Computed values

A (100) slab of tetragonal CaCo2Sn2 (I4/mmm) (6.3 Å film) was studied in r²SCAN, where its E_surf equals 1.00 J/m2.